First-principles data

According to MACE-MPA-0 (machine-learned potential), monoclinic ZrSiN2O (space group Cc) has a polycrystalline shear modulus in the Voigt-Reuss-Hill approximation of 38.87 GPa, an E_VRH of 105.3 GPa and an ω_max(Γ) of the simulation cell of 833.4 cm-1.
At the MEAM (force field) level, tetragonal Ni2Co2Fe (space group I4/mmm) shows a polycrystalline shear modulus in the Voigt-Reuss-Hill approximation of 84.93 GPa, an E_VRH of 225.6 GPa, a C11 of 349.9 GPa, a C12 of 82.07 GPa, a C13 of 207.6 GPa and a C33 of 302.9 GPa.
According to PET-OMat-S (machine-learned potential), OsCoSb4 (space group P2/m) has a polycrystalline shear modulus in the Voigt-Reuss-Hill approximation of 71.48 GPa and an E_VRH of 176.4 GPa.
At the MACE-MPA-0 (machine-learned potential) level, tetragonal ZnPtY (space group I4mm) shows a polycrystalline shear modulus in the Voigt-Reuss-Hill approximation of 18.96 GPa, an E_VRH of 53.24 GPa, a C11 of 118.6 GPa, a C12 of 66.69 GPa, a C13 of 80.28 GPa and a C33 of 151.9 GPa.